First-principles data

- Ir in Fm-3m, Sc_Ir at the (111) intrinsic stacking fault: RPBE on r2SCAN geometries (remark: not checked against measurements) ΔE_seg (site adjacent to the fault plane, nearest position, negative = segregation favored) -0.341 eV
- InAs in F-43m, O on As's site at the antiphase boundary on (110), after sliding sideways from the ideal structure, charge +1: HSE06 on r2SCAN geometries (remark: not checked against measurements; an electronic state is unsure; the reference site may not be converged; the charge may not stay on the guest; may be too low, as whole planes slid) ΔE_seg (site adjacent to the fault plane, nearest position, negative = segregation favored) 0.368 eV, segregation energy at the lowest-energy site near the fault (negative = bound) -0.273 eV
- Ni_Pt defect 2.3 Å below the Pt(111) surface: rev-vdW-DF2 (remark: this method missed its lab check on pure metals; magnetic, but relaxed without spin; reference state: magnetic, but relaxed without spin) E_seg (vs. equivalent site 4.6 Å deep, negative when this site is preferred) -0.03 eV
- GaAs in F-43m, Si on Ga's site at the antiphase boundary on (110), after sliding sideways from the ideal structure, charge +1: r2SCAN (VASP) (remark: not checked against measurements; the reference site may not be converged) ΔE_seg (site adjacent to the fault plane, nearest position, negative = segregation favored) -0.206 eV
- one molybdenum atom incorporated on the scandium sublattice in the outermost plane of the scandium-terminated (010) face of ScSi, axes c < a < b: RPBE on rescaled rev-vdW-DF2 geometries (remark: the same calculation in rev-vdW-DF2 missed its lab check on pure metals; reference state: run without spin, though it may be magnetic) E_seg (vs. equivalent site 4.8 Å deep, negative when this site is preferred) 0.24 eV
- Ag in Fm-3m, Pt on Ag's site at the top of the slip by 1/6[11-2] on (111): PBEsol on r2SCAN geometries (remark: not checked against measurements) ΔE_seg (site adjacent to the fault plane, nearest position, negative = segregation favored) 0.048 eV, segregation energy at the lowest-energy site near the fault (negative = bound) 0.000 eV
- Ru in P6₃/mmc, S replacing Ru at the peak of the γ-surface path for a 1/3[1-100] displacement on (0001): RPBE on r2SCAN geometries (remark: not checked against measurements; the reference site may not be converged; a lower structure may be missing) ΔE_seg (site adjacent to the fault plane, nearest position, negative = segregation favored) -0.801 eV
- Si in Fd-3m, substitutional C on the Si site at the (111) extrinsic stacking fault, q = 0: HSE06 on r2SCAN geometries (VASP) (remark: not checked against measurements) ΔE_seg (site adjacent to the fault plane, nearest position, negative = segregation favored) 0.018 eV, segregation energy at the lowest-energy site near the fault (negative = bound) 0.000 eV
- AlAs in F-43m, boron on an aluminum site at an antiphase domain boundary lying on (110), after shear displacement parallel to the boundary plane, starting from the ideal structure, defect charge q = 0: r2SCAN (remark: not checked against measurements; the reference site may not be converged) ΔE_seg (site adjacent to the fault plane, nearest position, negative = segregation favored) -0.775 eV
- Cu in Fm-3m, Si replacing Cu at the peak of the γ-surface path for a 1/2[1-10] displacement on (110): r2SCAN (remark: not checked against measurements) ΔE_seg (site adjacent to the fault plane, nearest position, negative = segregation favored) -0.215 eV
- SiC in P6₃mc, silicon substituting for carbon at a double Shockley-type stacking fault on (0001), (6,2) in Zhdanov notation,, 4H polytype, Zhdanov symbol read towards the Si-terminated face, charge state q = 0: HSE06 on r2SCAN geometries (VASP) (remark: not checked against measurements) segregation energy at the site closest to the fault plane (relative to the bulk cubic site, negative if bound) 0.025 eV, E_seg at the lowest-energy site near the fault (referenced to the cubic site in the bulk, negative means bound) 0.016 eV
- Ge in P6₃/mmc, substitutional Bi on the Ge site at the I3 (T2) (0001) stacking fault, q = +1: PBEsol on rescaled r2SCAN geometries (VASP) (remark: not checked against measurements) ΔE_seg (site adjacent to the fault plane, nearest position, negative = segregation favored) -0.004 eV
- TiSi₂ in Fddd, Mn replacing Ti at a stacking fault with (001) fault plane, fault vector 1/4[110], cell axes ordered b < a < c: r2SCAN (remark: not checked against measurements) ΔE_seg (site adjacent to the fault plane, nearest position, negative = segregation favored) -0.065 eV, segregation energy at the lowest-energy site near the fault (negative = bound) -0.084 eV
- Ta in Im-3m, Pb solute atom at an Ta lattice site, coherent TB on (112),, after in-plane rigid-body translation from the ideal configuration: r2SCAN (remark: not checked against measurements; the reference site may not be converged) ΔE_seg (site adjacent to the fault plane, nearest position, negative = segregation favored) -0.006 eV
- IrAl in Pm-3m, platinum on an aluminum site at an antiphase domain boundary lying on (110), 1/2[1-11] shift, after a sideways translation away from the ideal geometry: r2SCAN (remark: not checked against measurements; the reference site may not be converged) ΔE_seg (site adjacent to the fault plane, nearest position, negative = segregation favored) -0.418 eV
- Al_Co in CoSi(100) (Co/Si-terminated, site depth 0.1 Å): r2SCAN+rVV10 on rescaled rev-vdW-DF2 geometries (remark: the same calculation in rev-vdW-DF2 missed its lab check on pure metals; the slab may have a lower magnetic state) E_seg (vs. equivalent site 4.3 Å deep, negative when this site is preferred) -1.42 eV